Simulation summary

crystal, space group, theory, electron effective mass [m₀], measured
HfSeH2, "R-3m, rhombohedral", r2SCAN+rVV10, 0.49, -
CuAu-type CuGaS2, -, DFT (PBEsol), 0.12, CuGaS2 (I-42d): electron mass = 0.13 m_e (phase-shift-difference)